According to LDA, tetragonal InScN2 in No. 141 has a ρ of 6.701 g/cm3, a mean nearest-neighbor separation of 2.213 angstrom, a unit-cell edge length a of 4.546 angstrom, a c of 9.008 angstrom and a minimum distance from In to any other atom of 2.274 angstrom.

At the PBE level, KAsF6 in R-3 shows a ρ of 2.682 g/cm3, a mean nearest-neighbor separation of 1.896 angstrom, a c of 15.44 angstrom and an average distance from the K site to its 6 nearest neighbors of 2.737 angstrom.